Simulation summary

| Compound | Space group | Case | Method | Remark | Result |
|---|---|---|---|---|---|
| monoclinic Mg2Cd2STe3 | Cm | at 1 GPa | r2SCAN | - | first-shell Mg bond distance (max.) 2.830 Å; ΔV/V -2.216 % |
| In2AlGaSe6 | P1 | - | HSE06 | - | average distance from Ga to its 4 nearest neighbors 2.431 Å |
| HfTi2GaB | P4/mmm | - | PET-OMat-S (machine-learned potential) | - | average volume per atom 16.5 Å^3/atom |
| rhombohedral sodium lithium tin fluoride NaLiSn2F6 | R3 | - | HISS+SOC | doubtful | conduction-band effective mass 0.65 m0 |
| RhZnSn | F-43m | - | PET-OMAD-S (machine-learned potential) | - | ΔH_f -0.31 eV/atom |
| monoclinic gold lanthanum oxide AuLaO2 | P21/m | - | PBEsol | - | average distance from the La site to its 6 nearest neighbors 2.421 Å |
| Mg9InGa2 | P4/mmm | - | SG4 | - | electronic density of states near the Fermi level (within about 0.4 eV) 0.402 states/eV per atom |
| cubic cadmium hafnium oxide Cd6HfO8 | Fm-3m | - | LDA | doubtful: it includes the strain energy of another functional's geometry | ΔH_f -1.68 eV/atom |
| monoclinic intermetallic Ca4Cu3AuGa2 | Cm | - | HSE06 | - | calculated energy band gap 0.00 eV |
| monoclinic intermetallic FeCo2Ni5 | P2/m | - | r2SCAN | - | magnetization M 1.26 μB/atom |
| A15 Nb3Ir | - | - | vdW-DF2 | doubtful: it includes the strain energy of another functional's geometry | ΔH_f -0.36 eV/atom |
| tetragonal intermetallic TiIn3 | I4/mmm | - | LDA | - | incompressibility 92 GPa |